Within ωB97M-V/SMD//B3LYP-D4 with no outer waters, aqueous C6H6O2 (singlet, protonated at phenolic O ×2; ligand, in any protonation state: catecholate) is found to have an intrinsic atomic orbital charge on the most negative donor atom of -0.57 e and an intrinsic atomic orbital charge on the most positive H of 0.426 e.
C5H2F6O2(aq) (singlet, closed by a hydrogen bond from an acidic OH to another of its oxygens, protonated at carbonyl O; ligand, in any protonation state: hexafluoroacetylacetonate) was studied in ωB97M-V/SMD//B3LYP-D4 with no outer waters, where its intrinsic atomic orbital charge on the most negative donor atom equals -0.49 e and its intrinsic atomic orbital charge on the most positive H equals 0.419 e.
Within ωB97M-V/SMD//B3LYP-D4 with no outer waters, aqueous C6H6NO6³⁻ (singlet; ligand, in any protonation state: nitrilotriacetate) is found to have an intrinsic atomic orbital charge on the most negative donor atom of -0.80 e.
C4H8NO4⁺ in aqueous solution (singlet, protonated at amine N and carboxyl O ×2; ligand, in any protonation state: L-aspartate) was studied in ωB97M-V/SMD//B3LYP-D4 with no outer waters, where its intrinsic atomic orbital charge on the most negative donor atom equals -0.59 e and its intrinsic atomic orbital charge on the most positive H equals 0.442 e.